Computed values

Task: estimate the RPA+ on r²SCAN's orbitals result for Al hopping between interstitial positions in fluorite-type CaF₂ (+3 charge state) (remark: 2 of the search's elastic bands or relaxations gave no result, which could hide a lower path; this method missed its lab check).
Answer: energy barrier for migration in three dimensions 2.02 eV

Q: What does r²SCAN with HSE06 band edges give for a vacant Mn site in 2-MnP₄ (in the growth that favours it most) (remark: further charges may be stable)?
A: The E_f(q = 0, EF = E_VBM) is 2.62 eV, the E_f(q = -1, EF = E_VBM) is 2.65 eV and the E_f(q = -2, EF = E_VBM) is 3.69 eV.

Q: What does r²SCAN with HSE06 band edges give for Mo on Mg's site in Mg2Mo3O8 (P63mc) (site 2b at 1/3 2/3 0.44) (remark: further charges may be stable)?
A: The unpaired-electron count n_unp at a net charge of +3 is 1, the unpaired-electron count n_unp at a net charge of +2 is 2, the unpaired-electron count n_unp at a net charge of +1 is 3 and the unpaired-electron count n_unp at a net charge of 0 is 2.

Q: What does r²SCAN+rVV10 give for a (001) slab of CaY₄Bi₅ intermetallic (Immm, orthorhombic) (terminated by half a layer of CaBi over Y)?
A: The E_surf is 0.91 J m⁻².